Computed values

ReRu2Sb in I4/mmm
functional: SevenNet-0 (machine-learned potential)
lowest zone-center optical phonon frequency (negative if imaginary): -123.2 1/cm

C6Cl2N2S4 in P21/c
functional: r2SCAN+D3(BJ)
lowest zone-center optical phonon frequency (negative if imaginary): 27.24 1/cm

Ag5Cu3 in Amm2
functional: PET-OMAD-S (machine-learned potential)
lowest zone-center optical phonon frequency (negative if imaginary): 69.27 1/cm

Mn3SnGe2 in P6/mmm
functional: DFT (PBEsol)
lowest zone-center optical phonon frequency (negative if imaginary): 96.46 1/cm

Fe4CoPd2Ni in I4/mmm
functional: DFT-LDA
lowest zone-center optical phonon frequency (negative if imaginary): 87.13 1/cm

C5H8NO3PS in P21/c
functional: rVV10
lowest zone-center optical phonon frequency (negative if imaginary): 52.17 1/cm

Ga3AsBi2 in P4/mmm
functional: DFT (PBEsol)
lowest zone-center optical phonon frequency (negative if imaginary): 19.40 1/cm

Cs2GeCl3Br in I4mm
functional: MACE-MPA-0 (machine-learned potential)
lowest zone-center optical phonon frequency (negative if imaginary): -121.4 1/cm